Calculated properties

Within DFT-r2SCAN, DyCdGa [P-62m] is found to have a DOS(E_F) of 0.12 per eV per atom. Within DFT-r2SCAN, Sc2PtCu2AuAl2 [P-4m2] is found to have a DOS(E_F) of 0.47 per eV per atom. MgZn [Cmcm] was studied in DFT-r2SCAN, where its DOS(E_F) equals 0.28 per eV per atom. Within DFT-r2SCAN, MnPd3As2 [P-1] is found to have a DOS(E_F) of 0.53 per eV per atom. SrAu2Si [Cmcm] was studied in DFT-r2SCAN, where its DOS(E_F) equals 0.32 per eV per atom. V6AuSn [Amm2] was studied in DFT-r2SCAN, where its DOS(E_F) equals 0.63 per eV per atom. Within DFT-r2SCAN, Sr4Cu3Ga [Pmm2] is found to have a DOS(E_F) of 0.73 per eV per atom. Within DFT-r2SCAN, Mg6GaAl2 [C2/c] is found to have a DOS(E_F) of 0.37 per eV per atom.